First-principles data

At the r2SCAN meta-GGA level, IrTaO4 (I41md) shows a density ρ of 10.66 g cm⁻³, a decomposition energy (negative if stable) of 95 meV per atom and a cohesive energy of 6.47 eV atom⁻¹.